DFT results

At the r2SCAN level, orthorhombic TbCuSi2 (Cmcm, #63) shows a density ρ of 6.87 g/cm^3, a formation energy ΔE_cp relative to the most competing phases of 32 meV/atom and a DOS at the Fermi level of 0.19 per eV per atom.
At the MS2 level, hexagonal HfCuGa (P63mc, #186) shows a density ρ of 10.95 g/cm^3 and a DOS at the Fermi level of 0.22 per eV per atom.
At the r2SCAN level, HfMoMn (Imma) shows a density ρ of 11.06 g/cm^3, a formation energy ΔE_cp relative to the most competing phases of 44 meV/atom, a crystal binding energy relative to isolated atoms of 5.21 eV/atom and a DOS at the Fermi level of 0.61 per eV per atom.
According to r2SCAN+U+rVV10, monoclinic Mg2VCl6 (C2/m, #12) has a density ρ of 2.62 g/cm^3 and a formation energy ΔE_cp relative to the most competing phases of 0 meV/atom.
At the r2SCAN level, orthorhombic TiPt2 (Immm, #71) shows a density ρ of 15.90 g/cm^3, a formation energy ΔE_cp relative to the most competing phases of 43 meV/atom, a crystal binding energy relative to isolated atoms of 6.27 eV/atom and a DOS at the Fermi level of 0.56 per eV per atom.
At the r2SCAN level, InAl3N4 (Cm) shows a density ρ of 4.51 g/cm^3, a formation energy ΔE_cp relative to the most competing phases of 86 meV/atom and a crystal binding energy relative to isolated atoms of 5.21 eV/atom.
According to r2SCAN, orthorhombic Tm3Cu4Ge4 (Immm, #71) has a density ρ of 9.40 g/cm^3, a formation energy ΔE_cp relative to the most competing phases of -36 meV/atom and a DOS at the Fermi level of 0.19 per eV per atom.
At the r2SCAN level, monoclinic Hf2Se3 (C2/m, #12) shows a density ρ of 8.77 g/cm^3, a formation energy ΔE_cp relative to the most competing phases of 37 meV/atom, a crystal binding energy relative to isolated atoms of 5.49 eV/atom and a DOS at the Fermi level of 0.43 per eV per atom.
According to r2SCAN+rVV10, V2O3(SeO4)2 (C2/c) has a density ρ of 3.84 g/cm^3, a formation energy ΔE_cp relative to the most competing phases of 25 meV/atom and a crystal binding energy relative to isolated atoms of 4.58 eV/atom.
According to r2SCAN, tetragonal Si2BP (P-4m2, #115) has a density ρ of 2.67 g/cm^3, a formation energy ΔE_cp relative to the most competing phases of 60 meV/atom, a crystal binding energy relative to isolated atoms of 4.91 eV/atom and a DOS at the Fermi level of 0.04 per eV per atom.
According to r2SCAN, HfVW (Imma) has a density ρ of 13.38 g/cm^3, a formation energy ΔE_cp relative to the most competing phases of 1 meV/atom, a crystal binding energy relative to isolated atoms of 6.44 eV/atom and a DOS at the Fermi level of 1.33 per eV per atom.
According to r2SCAN, tetragonal Y2Ni4GeP3 (P4mm, #99) has a density ρ of 6.67 g/cm^3, a formation energy ΔE_cp relative to the most competing phases of 20 meV/atom, a crystal binding energy relative to isolated atoms of 5.09 eV/atom and a DOS at the Fermi level of 0.35 per eV per atom.
According to r2SCAN+rVV10, KMn3S6 (P-3m1) has a density ρ of 3.50 g/cm^3, a formation energy ΔE_cp relative to the most competing phases of 76 meV/atom, a crystal binding energy relative to isolated atoms of 3.86 eV/atom and a DOS at the Fermi level of 0.36 per eV per atom.
According to r2SCAN, BaTiOF4 (Pbcm) has a density ρ of 4.70 g/cm^3, a formation energy ΔE_cp relative to the most competing phases of -25 meV/atom and a crystal binding energy relative to isolated atoms of 5.78 eV/atom.
According to r2SCAN+rVV10, tetragonal Al2CS (I-42d, #122) has a density ρ of 2.69 g/cm^3, a formation energy ΔE_cp relative to the most competing phases of -24 meV/atom and a crystal binding energy relative to isolated atoms of 5.29 eV/atom.
According to r2SCAN+rVV10, orthorhombic Cs2AgNbTe4 (Fddd, #70) has a density ρ of 5.06 g/cm^3, a formation energy ΔE_cp relative to the most competing phases of -17 meV/atom and a crystal binding energy relative to isolated atoms of 3.51 eV/atom.
In experiments on CaSiO3 (P21/c), the density is 2.91 g/cm³ (parawollastonite). According to r2SCAN, parawollastonite (CaSiO3) has a density ρ of 2.91 g/cm^3, a formation energy ΔE_cp relative to the most competing phases of -28 meV/atom and a crystal binding energy relative to isolated atoms of 6.33 eV/atom.
According to r2SCAN, orthorhombic CeNi4Ga (Cmmm, #65) has a density ρ of 8.81 g/cm^3, a formation energy ΔE_cp relative to the most competing phases of -21 meV/atom, a crystal binding energy relative to isolated atoms of 4.68 eV/atom and a DOS at the Fermi level of 0.90 per eV per atom.
According to r2SCAN+rVV10, orthorhombic Ca2GaPS5 (Pnma, #62) (no spin) has a density ρ of 2.92 g/cm^3 and a crystal binding energy relative to isolated atoms of 4.23 eV/atom.
According to r2SCAN, tetragonal Sr2GaNbO6 (I4/m, #87) has a density ρ of 5.87 g/cm^3, a formation energy ΔE_cp relative to the most competing phases of -28 meV/atom and a crystal binding energy relative to isolated atoms of 5.97 eV/atom.
At the r2SCAN+rVV10 level, monoclinic Ni2GaGe (P21/m, #11) shows a density ρ of 8.27 g/cm^3, a formation energy ΔE_cp relative to the most competing phases of 60 meV/atom, a crystal binding energy relative to isolated atoms of 4.52 eV/atom and a DOS at the Fermi level of 0.32 per eV per atom.
At the r2SCAN level, rhombohedral Fe6AlGe (R-3m, #166) shows a density ρ of 7.52 g/cm^3, a formation energy ΔE_cp relative to the most competing phases of 50 meV/atom, a crystal binding energy relative to isolated atoms of 4.51 eV/atom and a DOS at the Fermi level of 0.93 per eV per atom.
In experiments on CuAlSe2 (I-42d), the density is 4.7 g/cm³ (chalcopyrite). At the r2SCAN level, chalcopyrite CuAlSe2 (I-42d) shows a density ρ of 4.77 g/cm^3, a formation energy ΔE_cp relative to the most competing phases of -37 meV/atom and a crystal binding energy relative to isolated atoms of 3.89 eV/atom.
At the r2SCAN+D4 level, trigonal ZrVCl6 (P-31m, #162) shows a density ρ of 2.79 g/cm^3 and a formation energy ΔE_cp relative to the most competing phases of 36 meV/atom.